Within HSE06, the V_P^× defect (site 1 of 4) in In2GaP2As in Cm (calculated in a cell of 36 atoms) is found to have a calculated HOMO-LUMO gap of 0.000 eV. Within HSE06+D3(BJ), the Cu_Ti defect in TiS2 in P-3m1 (1-in-9 replacement) (remark: doubtful: it includes the strain energy of another functional's geometry) is found to have a substitution energy E_sub of 6.2 eV. Within r²SCAN, the Pd_Ru defect (site 1 of 5) in Ru4Ir in P-6m2 (12.5% Pd-doped) is found to have a density of electronic states g(E) within roughly 0.4 eV on either side of the Fermi level of 0.881 states/eV per atom. Within vdW-DF3-opt1, the Rh_Pd^× defect in RhPd2Cu5 in I4/mmm (calculated in a cell of 32 atoms) is found to have a density of electronic states g(E) within roughly 0.4 eV on either side of the Fermi level of 0.969 states/eV per atom. Within r²SCAN, the Vac_Hf^× defect in Hf2V3Fe in R-3m (calculated in a cell of 24 atoms) is found to have a density of electronic states g(E) within roughly 0.4 eV on either side of the Fermi level of 1.151 states/eV per atom. The Hf_Ti defect in Ti2PdAl8 in P4/mmm (1-in-8 replacement) was studied in HSE06, where its density of electronic states g(E) within roughly 0.4 eV on either side of the Fermi level equals 0.363 states/eV per atom. Within PBEsol, a (101) film of ScTa2Ga4 (about 13 Å thick (on the ordered crystal's own axes), with Zn for the outermost Ga) is found to have a density of electronic states g(E) within roughly 0.2 eV on either side of the Fermi level of 0.823 states/eV per atom. The Be_Si defect in wurtz-stannite Cu2HgSiS4 (1-in-4 replacement) was studied in r²SCAN, where its unit cell dimension a equals 7.567 angstrom, its cell length b equals 6.429 angstrom, its cell length c equals 6.264 angstrom, its average distance from the dopant site to its 4 nearest neighbors equals 2.104 angstrom and its ΔV_atom/V_atom equals -0.869 %. NiAs-type AlP was studied in PET-OMat-S (machine-learned potential), where its average volume per atom equals 16 Å³/atom. The Se_i^× defect in Sn4PtSe10 in P-3m1 (supercell size: 45 atoms, reference: pure elements) was studied in mBEEF (remark: doubtful: it includes the strain energy of another functional's geometry), where its energy of formation equals 1.8 eV. The C_O defect (4-fold site) in Ca2Ga2O5 in Ima2 (1-in-20 replacement) was studied in optPBE-vdW (remark: doubtful: it includes the strain energy of another functional's geometry), where its substitution energy E_sub equals 7.9 eV. Within r²SCAN, YRuSn2(001) surface in Cmcm (t_film = 11.0 Å) is found to have a density of electronic states g(E) within roughly 0.2 eV on either side of the Fermi level of 0.537 states/eV per atom. Within PBEsol, CuPd5Au6In4 in Fmmm is found to have a formation energy of -0.3 eV/atom. ZrTiFe4Zn40 in F-43m was studied in PBEsol, where its bulk modulus B0 equals 116 GPa. LaMn6Sn4Ge2(10-11) surface in P6/mmm (t_film = 8.1 Å) was studied in r²SCAN, where its net magnetization equals 1.8 μ_B/atom. Within PBEsol, Cu2FeSnS4(100) surface in I-42m (t_film = 10.8 Å) (remark: not the ground state) is found to have a work function of 5.3 eV. Within PET-OMAD-S (machine-learned potential), YAu8Al2(110) surface in C2/m (t_film = 4.0 Å) is found to have a specific surface energy of 1.1 J/m2. The (10-10) surface of Ta4Nb5 in P-3m1 (12.0 Å film) was studied in HISS, where its work function equals 3.8 eV. Within PET-OMat-S+D3(BJ) (machine-learned potential), CsTiTe2(001) surface in C2/c (t_film = 8.8 Å) is found to have a specific surface energy of 0.6 J/m2. Sc3Zr(11-20) surface in P-6m2 (t_film = 6.5 Å) was studied in PBEsol, where its density of electronic states g(E) within roughly 0.2 eV on either side of the Fermi level equals 1.725 states/eV per atom. Within rVV10, the Re_In defect (3-fold site) in In3Se4 in R-3m (1-in-12 replacement) is found to have a density of electronic states g(E) within roughly 0.4 eV on either side of the Fermi level of 0.301 states/eV per atom, a spin polarization P close to the Fermi level of -7.19 %, a net spin magnetization integrated over the cell of 1.541 μ_B and a maximum local spin moment of 0.994 μ_B. BaZnSeS in P2/m was studied in r²SCAN, where its average volume per atom equals 34 Å³/atom. Within HSE06, the (110) surface of AuCuSi in F-43m (10.1 Å film) (remark: doubtful) is found to have a work function of 4.6 eV. ordered Sc0.5Ga0.5N(010) surface in C2/m (t_film = 4.6 Å) was studied in r²SCAN (remark: doubtful: the cell's symmetry or starting geometry may have kept it from a lower structure), where its average nearest-neighbour interatomic distance equals 2.029 angstrom, its vertical distance between the film's topmost and bottommost nuclei equals 3.075 angstrom and its minimum nearest-neighbour distance equals 1.970 angstrom. The N_O defect (6-fold site) in tetragonal SrTiO3 (1-in-24 replacement) was studied in HSE06 (remark: doubtful: it includes the strain energy of another functional's geometry), where its substitution energy E_sub equals 5.6 eV. Cs2OsO2F4(010) surface in C2/m (t_film = 12.6 Å) was studied in HSE06, where its calculated direct band gap equals 2.783 eV. A 2D form of Sr2SnI6 in C2/m (1L nanosheet) was studied in r²SCAN+rVV10, where its valence band maximum below the vacuum level equals 6.3 eV. Ba2AuCu in Amm2 was studied in PET-OMat-S (machine-learned potential), where its formation energy equals -0.4 eV/atom. Within PBEsol, KLiMgO2 in C2/m is found to have a Debye temperature ΘD from the average sound velocity of 479.1 K. ZrPdGe in P2_1/m was studied in optB88-vdW, where its density of electronic states g(E) within roughly 0.4 eV on either side of the Fermi level equals 0.375 states/eV per atom. The Ba_Sr defect in SrPt3P in C2/m (1-in-6 replacement) was studied in HSE06 (remark: doubtful: the cells may differ in a second way, such as a distortion that only some of them made, so their differences needn't come from the stated change), where its substitution energy E_sub equals 0.2 eV. Within PBEsol+DMFT, In substituting for Ga (site 1 of 2) in HfTiFe2Ir2Ga2 in P-4m2 (1 in 8) is found to have a largest persistent d-electron local moment in the paramagnet of 0.203 μ_B and a largest unscreened (instantaneous) d-shell local moment of 1.699 μ_B.